First-principles data

At the DFT-PBEsol level, InAl3N2As2 (P3m1) (+2.4% shear strain between [1-100] and [11-20]) (remark: without LO-TO splitting) shows a maximum zone-center phonon frequency (no LO-TO splitting) of 667 cm⁻¹.
At the DFT-HSE06 level, ZrSn2GeO8 (I-4) (remark: without LO-TO splitting) shows a maximum zone-center phonon frequency (no LO-TO splitting) of 768 cm⁻¹.
At the DFT-r2SCAN level, CsHg4P2As (P4/mmm) (remark: without LO-TO splitting) shows a maximum zone-center phonon frequency (no LO-TO splitting) of 198 cm⁻¹.
According to DFT-r2SCAN, KLuIn2Br6 (R3) (remark: without LO-TO splitting) has a maximum zone-center phonon frequency (no LO-TO splitting) of 167 cm⁻¹.
According to r2SCAN+rVV10, Ag2WS4 (I-42m) (remark: without LO-TO splitting) has a maximum zone-center phonon frequency (no LO-TO splitting) of 452 cm⁻¹.
According to PBEsol+D3(BJ), Cd4SSeTe2 (P3m1) (remark: without LO-TO splitting) has a maximum zone-center phonon frequency (no LO-TO splitting) of 293 cm⁻¹.
At the PET-MAD-S 1.6 (machine-learned potential) level, Ga5AlN4As2 (P3m1) (remark: without LO-TO splitting) shows a maximum zone-center phonon frequency (no LO-TO splitting) of 654 cm⁻¹.
According to DFT-HSE06, Cs2LiInF6 (P-3m1) ([11-20]–[0001] shear strain: +1.5%) (remark: without LO-TO splitting) has a maximum zone-center phonon frequency (no LO-TO splitting) of 500 cm⁻¹.
At the DFT-r2SCAN level, LiSrZnF6 (P312) (+1.5% biaxial strain in the (0001) plane, other dimensions held) (remark: without LO-TO splitting) shows a maximum zone-center phonon frequency (no LO-TO splitting) of 454 cm⁻¹.
According to PBEsol+D3(BJ)-ATM, CaCdAsH (P63mc) (remark: without LO-TO splitting) has a maximum zone-center phonon frequency (no LO-TO splitting) of 1372 cm⁻¹.
According to DFT-PBEsol, Ruddlesden-Popper K3Zn2F7 (+2.4% (100) biaxial strain, out-of-plane dimension fixed) (remark: without LO-TO splitting) has a maximum zone-center phonon frequency (no LO-TO splitting) of 401 cm⁻¹.
At the DFT-PBEsol level, Sc3InN4 (I4/mmm) (external pressure of 1.5 GPa) (remark: without LO-TO splitting) shows a maximum zone-center phonon frequency (no LO-TO splitting) of 527 cm⁻¹.
According to DFT-r2SCAN, BiInO3 (R3c) (remark: without LO-TO splitting) has a maximum zone-center phonon frequency (no LO-TO splitting) of 615 cm⁻¹.
According to MACE-MPA-0 (machine-learned potential), WPtCu (P4/nmm) (remark: without LO-TO splitting) has a maximum zone-center phonon frequency (no LO-TO splitting) of 206 cm⁻¹.
At the DFT-PBEsol level, Mn3Ga2Al (Cmmm) ([010]–[001] shear strain: +4.5%) (remark: without LO-TO splitting) shows a maximum zone-center phonon frequency (no LO-TO splitting) of 347 cm⁻¹.
According to DFT-PBEsol, CuSnF6 (P-1) (remark: without LO-TO splitting) has a maximum zone-center phonon frequency (no LO-TO splitting) of 581 cm⁻¹.
According to DFT (LDA), L12 TiAl3 (ε_[110] = +1%, uniaxial) (remark: without LO-TO splitting) has a maximum zone-center phonon frequency (no LO-TO splitting) of 356 cm⁻¹.
According to DFT-PBEsol, KVTe3 (C2221) (remark: without LO-TO splitting) has a maximum zone-center phonon frequency (no LO-TO splitting) of 304 cm⁻¹.
According to PET-OMat-S (machine-learned potential), TlYTe2 (R3m) (remark: without LO-TO splitting) has a maximum zone-center phonon frequency (no LO-TO splitting) of 166 cm⁻¹.
At the DFT-r2SCAN level, Li3Ti3Ir3SnSi2 (Imm2) (remark: without LO-TO splitting) shows a maximum zone-center phonon frequency (no LO-TO splitting) of 488 cm⁻¹.
At the DFT-r2SCAN level, FeRh2In (P4/mmm) (remark: without LO-TO splitting) shows a maximum zone-center phonon frequency (no LO-TO splitting) of 248 cm⁻¹.
At the HSE03 level, L12 ZrRh3 (+2.4% (111) biaxial strain) (remark: without LO-TO splitting) shows a maximum zone-center phonon frequency (no LO-TO splitting) of 213 cm⁻¹.
According to DFT-r2SCAN, Sn3PbSi2 (Imm2) (remark: without LO-TO splitting) has a maximum zone-center phonon frequency (no LO-TO splitting) of 324 cm⁻¹.
At the r2SCAN+D3(BJ) level, CdI2-type TiTe2 (+1.5% strain along the [1-100] axis, no transverse cell relaxation) (remark: without LO-TO splitting) shows a maximum zone-center phonon frequency (no LO-TO splitting) of 269 cm⁻¹.